Computed values

With Meep, on r2SCAN, we obtain for TaNb2C3 (space group C2/m) (gap: HSE06, wavelength: 343, period: 94, width: 28, height: 141) a polarization extinction ratio (PER) of the wire grid at 343 nm of 28.8 dB and a transmittance of the wire-grid polariser at a wavelength of 343 nm of 66 %.